elementary step [CH<sub>3</sub>][N]1[Si]2[N]([CH<sub>3</sub>])[C]12[CH<sub>3</sub>]* → cyclo[C(CH<sub>3</sub>)N(CH<sub>3</sub>)SiN(CH<sub>3</sub>)]* on the Ni(111) surface by rev-vdW-DF2 (remark: an earlier saddle may be higher; further bonds break past the saddle) -> Si-C separation at the saddle point for the dissociating bond 2.59 Å, absolute value of the transition-state imaginary frequency, frozen slab 233 cm⁻¹, transition-state net Bader charge of the adsorbate -0.04 e, ΔZPE‡ (forward) -0.03 eV
the reaction cyclo[CH(SiH2)CHCHCHCH]* → (Cp)* + SiH2* on Co/Si-terminated CoSi2(110) by rev-vdW-DF2 -> Si-C separation at the saddle point for the dissociating bond 2.42 Å, absolute value of the transition-state imaginary frequency, frozen slab 172 cm⁻¹, transition-state net Bader charge of the adsorbate -0.41 e, ΔZPE‡ (forward) -0.05 eV